Computed values

Q: What does MACE-MPA-0 (machine-learned potential) give for Al5 Co2 Mn1 [#139]?
A: The atomic volume is 13.0 Å³/atom.